Simulation summary

At the LAK on r2SCAN geometries level, an In atom (neighbours O at 2.07, 2.09, 2.19, 2.20 and 2.21 Å; nearest metal In at 3.23 Å; 2.36 Å from the defect) at an O vacancy (charge +2; the missing O was bonded to 1 In, 2 Ga and 1 Zn; nearest metals Ga at 2.3 Å, In at 2.4 Å, Ga at 2.5 Å, Ga at 2.8 Å and Zn at 2.9 Å) in amorphous InGaZnO4 (remark: such values missed their lab check, which had only other elements; a learned potential made the glass) shows a ¹¹⁵In C_Q of 291 MHz and an electric field gradient asymmetry parameter of 0.21.
According to r2SCAN+rVV10, the etch step (*O)2SiF2 + CF4(g) → (*O)SiF3 + *OCF3 (CF4 breaking the Si-O back bond; once the site has reacted with 1 HF) on (101) face of low cristobalite (SiO2) bearing 4.9 F atoms per nm² (periodic slab with a lateral area of 1.63 nm²) has an out-of-plane dipole change per cell with the reaction products still adsorbed (relative to the surface before reaction, positive outwards) of -0.15 e Å.
According to optB88-vdW//rev-vdW-DF2, the reaction Ru(C2H5)Cp(CO)* → RuCp(CO)* + C2H5* on Ru(0001) (remark: the same calculation in rev-vdW-DF2 missed its lab check) has a forward activation barrier from the adsorbed reactant of 0.31 eV.
At the r2SCAN+rVV10 level, a Wulff-shaped particle of cubic (Fm-3m) HfO2 (bare, from bulk and surface energies alone) (remark: this method missed its lab check; rests on films that keep their phase only while their symmetry is held) shows an equivalent sphere diameter below which it is more stable than the monoclinic (P21/c) phase (at that phase's density) of 2.1 nm.
According to binary-encounter-Bethe (BEB) theory on Hartree-Fock orbitals with an ωB97M-V threshold, gaseous SbH2(NEtMe) (name: (ethylmethylamido)dihydridoantimony) (remark: not checked against measurements) has a total electron ionization cross section at 70 eV of 15.8 Å², a total electron ionization cross section at 100 eV of 15.1 Å², a total electron ionization cross section at 200 eV of 11.7 Å², a total electron ionization cross section at 500 eV of 6.69 Å² and a total electron ionization cross section at 1000 eV of 4.02 Å².
At the PBEsol + Boltzmann transport with a constant relaxation time level, Pd2In3 in P-3m1 (r2SCAN structure) (remark: the same calculation in r2SCAN missed its lab check on Hall coefficients for a constant mean free path) shows a 295 K ordinary Hall coeff. (low field, B along a, − for electrons, + for holes) of 2.52 ×10⁻¹⁰ m³/C, a normal Hall coefficient at 295 K in a weak magnetic field parallel to c (negative for n-type conduction) of 3.55 ×10⁻¹⁰ m³/C and an orientation-averaged normal Hall coefficient at 295 K (low field, negative for n-type conduction) of 2.86 ×10⁻¹⁰ m³/C.
According to r²SCAN, an O atom (bonded to 3 In and 1 Zn; 3.17 Å from the defect) at interstitial H (charge -1; as H on metal; nearest metals In at 1.8 Å, In at 2.1 Å, Zn at 2.6 Å, Ga at 3.1 Å and In at 3.2 Å) in amorphous In-Ga-Zn oxide (In:Ga:Zn = 3:1:2) (remark: such values missed their lab check; a learned potential made the glass; usually not the lowest form at this charge) has an oxygen-17 quadrupolar coupling C_Q of -2.18 MHz and an electric field gradient asymmetry parameter of 0.79.